Calculated properties

PBE run on Na2FeCdAs2 in P-4m2, spins alternating (100) planes finished: net spin moment = 0.00 μB/atom
rev-vdW-DF2 run on FeI₂ in #164, (0001) biaxial strain, ε = +2% finished: net spin moment = 0.00 μB/atom